DFT results

UPtAl (P-62m) was studied in r²SCAN, where its U spin moment magnitude (with SOC) equals 1.99 Bohr magnetons.
Within r²SCAN, LaMgSn (Pnma) is found to have a La spin moment magnitude (with SOC) of 0.28 Bohr magnetons and a total spin moment (SOC included) of 0.76 μB per formula unit.
Ta$_{2}$WCr (P4/mmm) was studied in r²SCAN, where its Cr spin moment magnitude (with SOC) equals 1.03 Bohr magnetons.
Ce$_{2}$AtBr$_{5}$ (Pm) was studied in r²SCAN+U, where its Ce spin moment magnitude (with SOC) equals 0.99 Bohr magnetons and its total spin moment (SOC included) equals 1.99 μB per formula unit.
Within r²SCAN+rVV10, Fr$_{2}$KPuBr$_{6}$ (Fm-3m) is found to have a Pu spin moment magnitude (with SOC) of 4.61 Bohr magnetons and a total spin moment (SOC included) of 4.85 μB per formula unit.
Within r²SCAN, Mn$_{2}$WGe (Pmmm) is found to have a Mn spin moment magnitude (with SOC) of 2.95 Bohr magnetons.
Within r²SCAN+U, K$_{3}$Ca$_{2}$UO$_{6}$ (C2/m) is found to have a U spin moment magnitude (with SOC) of 0.84 Bohr magnetons and a total spin moment (SOC included) of 0.94 μB per formula unit.
Ac5U2S12 (C2/m) was studied in r²SCAN+rVV10, where its U spin moment magnitude (with SOC) equals 1.40 Bohr magnetons.
Hf$_{3}$V$_{2}$Al$_{6}$ (Pmmn) was studied in r²SCAN, where its V spin moment magnitude (with SOC) equals 1.48 Bohr magnetons.
Within r²SCAN+U, Cs$_{5}$Np$_{2}$F$_{12}$ (P-1) is found to have a Np spin moment magnitude (with SOC) of 2.91 Bohr magnetons and a total spin moment (SOC included) of 6.73 μB per formula unit.
Within r²SCAN, Ti4CoAu (P4/mmm) is found to have a Ti spin moment magnitude (with SOC) of 0.12 Bohr magnetons, a Co spin moment magnitude (with SOC) of 1.22 Bohr magnetons and a total spin moment (SOC included) of 0.44 μB per formula unit.
Within r²SCAN, Ba$_{8}$ZnSn$_{2}$ (C2/m) is found to have a Zn spin moment magnitude (with SOC) of 0.27 Bohr magnetons.